DFT results

When orthorhombic intermetallic Mo3Cr (Immm) (biaxially strained by +2% in the (001) plane) is calculated with WC, the computed band gap is 0.00 eV.
We ran optPBE-vdW on rhombohedral intermetallic Sc2Co3Ga (R-3m) (under 5 GPa) and found that its lowest optical phonon at the zone centre (negative if imaginary) is 101.0 cm⁻¹.